r²SCAN run on glassy InGaZnO₄, O atom (bonded to 2 In and 1 Ga; 3.58 Å from the defect) at an O vacancy holding one H (charge -1; as H on metal; the missing O was bonded to 2 Ga and 1 Zn; nearest metals In at 2.0 Å, In at 2.1 Å, In at 2.4 Å, Ga at 2.8 Å and Ga at 3.5 Å) (remark: not checked against measurements; a learned potential made the glass; it may ionize in a larger cell; metals trap two of the electrons, and in HSE06 such forms are almost never as stable as charge +1; without the cell's charged background, about 0.2 eV higher per unit of positive charge; with the core hole its sign may differ) finished: initial-state contribution to the O 1s binding energy shift from the average over O atoms in the defect-free film = -0.53 eV, initial-state O 1s core-level binding energy shift relative to the same atom in the defect-free structure = -0.34 eV